At the ωB97X-D3(BJ) level, the transition state of the gas-phase ligand exchange Ni(dmap)2 + AlH3 → NiH(dmap) + AlH2(dmap) (singlet path; dmap: 1-dimethylamino-2-propoxide) (remark: spin-contaminated) shows a Ni···O separation in the bond undergoing cleavage of 1.99 Å, a Ni-O Mayer bond order (breaking bond) of 0.72, an Al···H separation in the bond undergoing cleavage of 1.69 Å, an Al-H Mayer bond order (breaking bond) of 0.63, a distance between the Ni and H atoms of the bond being made of 1.76 Å and a Mayer bond order of the forming Ni-H bond of 0.37.